First-principles data

formula & symmetry & system & functional & remark & result \\
\hline
amorphous In-Ga-O with In:Ga = 1:2 & - & O atom (bonded to 1 In and 2 Ga; 2.23 Å from the defect) at interstitial H (charge +1; as a hydroxyl; nearest metals Ga at 2.5 Å, In at 2.9 Å, In at 2.9 Å, Ga at 3.0 Å and Ga at 3.2 Å) & DFT (r2SCAN) & not checked against measurements; a learned potential made the glass; the structure isn't a minimum in HSE06; without the cell's charged background, about 0.2 eV higher per unit of positive charge; with the core hole its sign may differ & O 1s XPS binding energy shift (initial-state approximation) referenced to the mean of all O sites in the defect-free film -0.09 eV; O 1s BE shift (initial state only, same atom, defective minus pristine) 0.07 eV \\
H_i defect in amorphous In-Nb oxide, cation ratio In:Nb = 5:1 & - & site-averaged, EF at the CBM, relative to ½H₂ & hybrid DFT (HSE06) & a learned potential made the glass; not checked against measurements; single trapped electrons weren't searched, and may be lower in hybrids & energy required to form the defect in charge state +1 -0.63 eV; E_f (q = -1, hydride only at q = -1) 0.97 eV \\
amorphous In-Zn-O with In:Zn = 2:1 & - & In atom (bonded to 5 O; 2.69 Å from the defect) at interstitial H (charge -1; as a hydroxyl; nearest metals In at 2.4 Å, In at 2.7 Å, In at 2.7 Å, In at 3.3 Å and In at 3.4 Å) & DFT (r2SCAN) & not checked against measurements; a learned potential made the glass; it may ionize in a larger cell; metals trap two of the electrons, and in HSE06 such forms are almost never as stable as charge +1; without the cell's charged background, about 0.2 eV higher per unit of positive charge; with the core hole its sign may differ & In 1s XPS binding energy shift (initial-state approximation) referenced to the mean of all In sites in the defect-free film 0.16 eV; In 1s BE shift (initial state only, same atom, defective minus pristine) 0.44 eV \\
Al2O3 on As-terminated In0.5Ga0.5As(001) & - & As atom (bonded to 1 Al at 2.47 Å, 1 Ga at 2.53 Å, 1 As at 2.54 Å and 1 In at 2.73 Å; 2.5 Å from the defect's centre; 1.3 Å into the In0.5Ga0.5As from the interface) at an As dangling bond (backed by one Al, one Ga and one In) (charge +1; 1.1 Å into the In0.5Ga0.5As from the interface) in a stack & HSE06 ΔSCF & atoms' shifts narrowly missed their lab check; one small model of the interface; the alloy is an ordered stand-in & ΔEB(As 3d) relative to the same atom in the defect-free system 1.16 eV \\
Si(100)-(2×1), with one H on each dimer atom & - & reaction Si-H* + NiCp2 → Si-Ni(C5H5)* + CpH (ligand exchange on a hydrogen-ended surface), 1.18 nm² cell & RPBE//r²SCAN+rVV10 & not checked against measurements; a spin crossing wasn't calculated; includes a rearrangement after desorption; its electronic state is in doubt & overall activation energy, largest rise from any state to a later one, with desorption included 1.38 eV \\
BHI₂/Mo(111) & - & - & r²SCAN+rVV10//rev-vdW-DF2 & the same calculation in rev-vdW-DF2 missed its lab check on binding energies; some starts fell apart, so it may be short-lived & harmonic Gibbs free energy of adsorption at 10 Pa and 200 °C -0.26 eV; harmonic Gibbs free energy of adsorption at 10 Pa and 300 °C 0.00 eV; harmonic Gibbs free energy of adsorption at 10 Pa and 400 °C 0.24 eV \\
amorphous HfO2 on amorphous In3GaZn2O8 & - & Zn atom (bonded to 4 O at 1.91 to 2.07 Å; 2.1 Å from the defect's centre; 5.4 Å into the amorphous In3GaZn2O8 from the interface) at an O vacancy (charge 0; 4.0 Å into the amorphous In3GaZn2O8 from the interface) in a stack & hybrid DFT (HSE06) & one small model of the interface; includes a wider rearrangement of the stack; atoms move off their sites; the defect has rebonded away from its first site & IAO partial charge on Zn in the ground state 1.51 e \\
clean monoclinic HfO₂(001) slab & - & C atom (bonded to 3 H and Al; C-Al 1.98 Å) of intact adsorbed AlMe3, coverage = 0.95/nm2 & HSE06 ΔSCF on r²SCAN+rVV10 geometries & its lab check passed, but had no case like this; the surface is metastable, as it has a lower form; at best metastable, as a reacted form is lower & EB(C 1s) (adsorbate-free surface E_vac = 0, calibrated to one experimental line) 288.59 eV \\
reaction of HfCl₂I₂ with HI to form HfClI₃ and HCl in the gas phase & - & - & ωB97M-V//ωB97X-D3(BJ) & this method missed its lab check on activation energies & ΔH‡(298 K) relative to separated reactants on the singlet surface 44.4 kJ/mol \\
a-In–Ga–Zn–O with cation ratio In:Ga:Zn = 3:1:1 & - & O atom (bonded to 2 In and 1 Ga at 1.91 to 2.15 Å), defect-free, melt-quenched sample 5 & LAK on r²SCAN geometries & such values missed their lab check; a learned potential made the glass & NQCC C_Q for ¹⁷O 5.12 MHz \\
NiSi (nickel silicide) & Pnma & iodine trapped by the nickel vacancy, 5 Ni and 4 Si neighbouring I, after migration of one Si from its own sublattice to that of Ni & DFT (r2SCAN) & - & minimum I-Ni distance 2.40 Å; minimum I-Si distance 2.79 Å; I–vacancy distance (vacancy on the nearest ideal Si site) 0.15 Å \\
an adatom of F on free-standing monolayer MoS2 (2H) under 4% biaxial tension & - & - & hybrid DFT (HSE06) & a carrier spreads over the cell; such sites, shapes and spins missed their lab check & total spin magnetization for charge state 0 1 μ_B; shortest F–S bond length, charge state 0 1.59 Å; h_F above the outer atomic plane (q = 0) 1.35 Å; atomic charge of F by Bader partitioning, total charge 0 -0.68 e \\